Simulation summary

We ran MS2 on monoclinic Al3Ga2Sb5 (Cm, #8) and found that its calculated E_g is 1.1 eV.
When Y substituting for La in LaCo2BP (I4mm) (1 in 5) is calculated with rVV10 (remark: doubtful: it includes the strain energy of another functional's geometry), the energy of substitution is 0.1 eV.
When La incorporated on the Y sublattice in orthorhombic Ni3AgY2Ge4 (C222, #21) (substitution level 1/6) is calculated with HSE06, the energy of substitution is 0.0 eV.
We ran HSE06 on Sr5SnS6 (C2/m) and found that its E_f is -2.0 eV atom⁻¹.
We ran HSE06 on the (001) surface plane of B19 PtV (9.5 Å thick film) (remark: doubtful: it includes the strain energy of another functional's geometry) and found that its E_surf is 2.2 J m⁻².
When the (11-20) surface plane of rhombohedral HfBaP2 (R-3m, #166) (7.8 Å thick film) is calculated with PBEsol, the IP is 3.4 eV.
We ran RS-DDH on a neutral O vacancy (next to 1 Hf and 2 Ti) in Hf2TiGeO8 (Pmmm) (36-atom cell) (remark: doubtful: the moment doesn't fit the electron count, so bands are partly filled on this k-mesh) and found that its calculated widest band gap in the vicinity of the Fermi level is 1.918 eV, its calculated E_gap (HOMO-LUMO) is 0.000 eV, its total spin moment m_s of the cell is 1 μ_B and its maximum local spin moment is 0.628 μ_B.
When monoclinic Pd2BaS4 (P21/m, #11) is calculated with r2SCAN, the calculated widest band gap in the vicinity of the Fermi level is 1.071 eV and the calculated E_gap (HOMO-LUMO) is 1.071 eV.
When the (101) surface of NbRu3Ge2 (P4/mmm) (8.6 Å film) is calculated with optB88-vdW, the density of states within about 0.2 eV of the Fermi energy is 0.657 states/eV per atom.
When Si substituting for Ge in Zr4AuGe (P4/mcc) (1 in 4) is calculated with r2SCAN, the energy of substitution is 0.0 eV.
We ran r2SCAN+rVV10 on Cd incorporated on the Sc sublattice in orthorhombic GaIn2Sc2N5 (Immm, #71) (substitution level 1/6) and found that its total spin moment m_s of the cell is 0.958 μ_B and its maximum local spin moment is 0.137 μ_B.
When a sheet of monoclinic Ga5InTe4S2 (Cm, #8) (2 ML) is calculated with r2SCAN+D3(BJ), the energy of cleavage is 0.3 J m⁻².
When the (010) surface plane of orthorhombic Al5CuPtSr (Imm2, #44) (7.3 Å thick film) is calculated with r2SCAN, the E_surf is 1.3 J m⁻².
We ran SOGGA on orthorhombic In3Zn6YLa2Mg3 (F222, #22) and found that its density of states within about 0.4 eV of the Fermi energy is 0.535 states/eV per atom.
We ran HSE06 on Mo3Rh (Pm-3n) and found that its density of states within about 0.4 eV of the Fermi energy is 0.878 states/eV per atom.
When tetragonal Al6MoZr (P4/mmm, #123) is calculated with r2SCAN+D3(BJ), the density of states within about 0.4 eV of the Fermi energy is 0.316 states/eV per atom.